We ran DFT-r2SCAN on Fe2Co3Ge (space group P-3m1) (-2% [0001] uniaxial strain) and found that its softest optical mode frequency at q = 0 (negative if unstable) is 181.3 1/cm.

We ran DFT-PBEsol on AlB2P2As (space group I-4m2) ((100)-plane biaxial strain: -1.5%) and found that its softest optical mode frequency at q = 0 (negative if unstable) is 136.8 1/cm, its orientation-averaged phonon thermal conductivity at 300 K is 117.9 W/(m·K), its lattice thermal conductivity perpendicular to the c axis at 300 K is 140.7 W/(m·K) and its lattice thermal conductivity (κ_xx + κ_yy + κ_zz)/3 at 300 K with one isotope per element is 120.2 W/(m·K).

When SrI2 (strontium iodide) (space group R-3m) is calculated with r2SCAN+rVV10, the softest optical mode frequency at q = 0 (negative if unstable) is 71.46 1/cm, the orientation-averaged phonon thermal conductivity at 300 K is 1.010 W/(m·K), the lattice thermal conductivity perpendicular to the c axis at 300 K is 1.277 W/(m·K), the lattice thermal conductivity κ_L along c at 300 K is 0.477 W/(m·K) and the lattice thermal conductivity (κ_xx + κ_yy + κ_zz)/3 at 300 K with one isotope per element is 1.011 W/(m·K).

When LaAuCu4 (space group F-43m) is calculated with DFT-HSE06, the softest optical mode frequency at q = 0 (negative if unstable) is 75.64 1/cm.

When GeSi4C (space group Cm) is calculated with DFT-r2SCAN, the softest optical mode frequency at q = 0 (negative if unstable) is 116.3 1/cm.

We ran r2SCAN+D3(BJ) on TaO2 (tantalum dioxide) (space group P-3m1) and found that its softest optical mode frequency at q = 0 (negative if unstable) is 320.7 1/cm.

We ran PET-OMAD-S (machine-learned potential) on NaTlAu2Te2 (space group P-3m1) and found that its softest optical mode frequency at q = 0 (negative if unstable) is 10.96 1/cm.

When ordered Zr0.5Ti0.5TaSi (space group P4mm) is calculated with PET-MAD-S 1.6 (machine-learned potential), the softest optical mode frequency at q = 0 (negative if unstable) is 126.5 1/cm.

When ordered CuGa0.5Al0.5OSe (space group C2) is calculated with DFT-r2SCAN, the softest optical mode frequency at q = 0 (negative if unstable) is -96.12 1/cm.

When Pd4AuCuSn2 (space group Amm2) is calculated with SevenNet-l3i5 (machine-learned potential), the softest optical mode frequency at q = 0 (negative if unstable) is 31.12 1/cm.

We ran DFT-r2SCAN on Pd3Si2 (space group R-3m) ((0001)-plane biaxial strain: -2.4%) and found that its softest optical mode frequency at q = 0 (negative if unstable) is 59.25 1/cm.

We ran PET-MAD-S 1.6 (machine-learned potential) on NiSn (space group P63/mmc) (+0.75% uniaxial strain along [0001]) and found that its softest optical mode frequency at q = 0 (negative if unstable) is 134.6 1/cm.

We ran DFT-PBEsol on ordered Sn0.5Si1.5C3 (space group Cm) (at a pressure of 10 GPa) and found that its softest optical mode frequency at q = 0 (negative if unstable) is 125.0 1/cm.

We ran DFT-PBEsol on RbNaMgCl4 (space group I4mm) and found that its softest optical mode frequency at q = 0 (negative if unstable) is -69.66 1/cm, its mean high-frequency relative permittivity is 2.653, its orientationally averaged refractive index in the long-wavelength limit is 1.629 and its birefringence n_∥ − n_⊥ relative to the optic axis is -0.009.

We ran MACE-MPA-0 (machine-learned potential) on Rb2SnH6 (space group P-3m1) and found that its softest optical mode frequency at q = 0 (negative if unstable) is 61.48 1/cm.

We ran DFT-PBEsol on YRuSi (space group P4/nmm) and found that its softest optical mode frequency at q = 0 (negative if unstable) is 130.6 1/cm, its basal-plane ρ_e-ph at 300 K is 40.82 μΩ cm, its 300 K lattice-scattering resistivity along c is 37.24 μΩ cm, its λ_e-ph is 0.374 and its 300 K electron mean free path is 4.119 nm.

When SrLa2O2F4 (space group I4/mmm) is calculated with DFT-PBEsol, the softest optical mode frequency at q = 0 (negative if unstable) is -29.84 1/cm, the mean high-frequency relative permittivity is 3.493, the orientationally averaged refractive index in the long-wavelength limit is 1.869 and the birefringence n_∥ − n_⊥ relative to the optic axis is -0.049.

When Zr2SiGeO8 (space group I-4m2) (+2% biaxial strain in the (110) plane, other dimensions held) is calculated with DFT-PBEsol, the softest optical mode frequency at q = 0 (negative if unstable) is 142.9 1/cm, the mean high-frequency relative permittivity is 4.419 and the orientationally averaged refractive index in the long-wavelength limit is 2.102.

We ran DFT-r2SCAN on ordered Mg0.4Hg0.4Zn0.2S (space group R3m) ((11-20)-plane biaxial strain: -1.5%) and found that its softest optical mode frequency at q = 0 (negative if unstable) is 16.84 1/cm.

When ordered In0.25Al0.75As (space group Amm2) is calculated with DFT-r2SCAN, the softest optical mode frequency at q = 0 (negative if unstable) is 54.71 1/cm, the orientation-averaged phonon thermal conductivity at 300 K is 29.51 W/(m·K) and the lattice thermal conductivity (κ_xx + κ_yy + κ_zz)/3 at 300 K with one isotope per element is 29.56 W/(m·K).

When TiTe3 (titanium tritelluride) (space group P4/mmm) is calculated with SevenNet-0 (machine-learned potential), the softest optical mode frequency at q = 0 (negative if unstable) is -37.18 1/cm.

We ran SevenNet-l3i5+D3(BJ) (machine-learned potential) on Ne (space group Pm-3n) and found that its softest optical mode frequency at q = 0 (negative if unstable) is -84.03 1/cm.

We ran SevenNet-l3i5+D3(BJ) (machine-learned potential) on ordered Mg0.25Zn0.75F2 (space group Immm) and found that its softest optical mode frequency at q = 0 (negative if unstable) is 54.56 1/cm.

When Hf7Ir (space group I4/mmm) is calculated with PET-OMat-S (machine-learned potential), the softest optical mode frequency at q = 0 (negative if unstable) is 44.75 1/cm.

When B3AlP2As2 (space group R3m) is calculated with DFT-PBEsol, the softest optical mode frequency at q = 0 (negative if unstable) is 65.29 1/cm.

When AgCdPO4 (space group I-4) is calculated with DFT-PBEsol, the softest optical mode frequency at q = 0 (negative if unstable) is 46.22 1/cm, the mean high-frequency relative permittivity is 3.287, the orientationally averaged refractive index in the long-wavelength limit is 1.813 and the birefringence n_∥ − n_⊥ relative to the optic axis is -0.040.

We ran DFT-PBEsol on TiTa2Ru (space group Immm) and found that its softest optical mode frequency at q = 0 (negative if unstable) is 144.4 1/cm, its λ_e-ph is 0.280 and its 300 K electron mean free path is 10.73 nm.

We ran DFT-PBEsol on BSi2As (space group I-42d) ((001)-plane biaxial strain: +1.5%) and found that its softest optical mode frequency at q = 0 (negative if unstable) is 143.8 1/cm.

We ran MACE-MPA-0 (machine-learned potential) on Ta2Ti2Ir3Rh (space group Fmmm) and found that its softest optical mode frequency at q = 0 (negative if unstable) is 31.91 1/cm.

When H (hydrogen) (space group Pa-3) is calculated with vdW-DF, the softest optical mode frequency at q = 0 (negative if unstable) is -98.40 1/cm.

We ran r2SCAN+D3(BJ) on SbN9 (space group R-3) and found that its softest optical mode frequency at q = 0 (negative if unstable) is 63.54 1/cm.

We ran MACE-MPA-0 (machine-learned potential) on Ga2Al2BN5 (space group Imm2) and found that its softest optical mode frequency at q = 0 (negative if unstable) is 101.3 1/cm.